Computed values

Calculations on the gas-phase reaction TaCl4(NHEt) → TaCl4(NH2) + C2H4 with ωB97M-V//PBE0-D3(BJ) in PySCF (remark: not checked against measurements) yield a molar enthalpy of reaction, Δ_rH_m, at 298 K of 74.0 kJ/mol.
Calculations on the gas-phase reaction Al(N(CH3)2)2(EtCp) → Al(cyclo[C(CH2CH2)CHCHCHCH])(N(CH3)2) + HN(CH3)2 with rev-vdW-DF2//PBE0-D3(BJ) (remark: not checked against measurements) yield a 298 K enthalpy of reaction of 129.9 kJ/mol.
With CCSD(T)//ωB97X-D3(BJ), we obtain for the gas-phase addition pathway from MoO2Br2 + HI to MoO(OH)Br2I (remark: not checked against measurements) a H(products) − H(reactants) at 298 K of 13.8 kJ/mol.
With optB88-vdW//PBE0-D3(BJ), we obtain for the gas-phase reaction CH3C(CH2)NCH2 → CH2CCH2 + CH2NH (remark: not checked against measurements) a 298 K enthalpy of reaction of 138.6 kJ/mol.
With RPBE//PBE0-D3(BJ), we obtain for the gas-phase reaction CF2CCHCCF → CF2CCCCF + H a 298 K enthalpy of reaction of 303.2 kJ/mol.
Calculations on the gas-phase reaction La(tBu)3 → LaH(tBu)2 + Me2C=CH2 with CCSD(T)//PBE0-D3(BJ) (remark: not checked against measurements) yield a molar enthalpy of reaction, Δ_rH_m, at 298 K of 97.2 kJ/mol.
With ωB97M-V//PBE0-D3(BJ), we obtain for the gas-phase reaction CH3CHCCCH2 → CH2CCCCH2 + H2 (remark: not checked against measurements) a 298 K enthalpy of reaction of 163.5 kJ/mol.
Calculations on the gas-phase reaction Si(nPr)(OMe)3 + HF → SiF(OMe)3 + C3H8 with CCSD(T)//PBE0-D3(BJ) yield a molar enthalpy of reaction, Δ_rH_m, at 298 K of -153.0 kJ/mol.